Computed values

| formula | symmetry | functional | g(EF) [per eV per atom] |
|---|---|---|---|
| Sr2Ga5Ge3 | P-4m2 | r2SCAN meta-GGA | 0.25 |
| La₅Ir₂Au₂ | Cmce | r2SCAN meta-GGA | 0.97 |